- a-In–Ga–Zn–O with cation ratio In:Ga:Zn = 2:1:3, O atom (of a hydroxyl; neighbours Ga at 2.04 Å (which has 5 O), Zn at 2.17 Å (6 O), In at 2.36 Å (5 O); H at 0.972 Å; 0.97 Å from the defect) at interstitial H (charge +1; as a hydroxyl; nearest metals Ga at 2.5 Å, In at 2.5 Å, Ga at 2.8 Å, Zn at 2.9 Å and In at 2.9 Å), broadening = 1 eV, energy calibrated to expt. ZnO peak: LAK with a full core hole on r²SCAN geometries (remark: not checked against measurements; a learned potential made the glass) peak cross-section of the O K-edge absorption (1st of 3 peaks) 1.13 Mb, peak cross-section of the O K-edge absorption (2nd of 3 peaks) 1.27 Mb, peak cross-section of the O K-edge absorption (3rd of 3 peaks) 0.65 Mb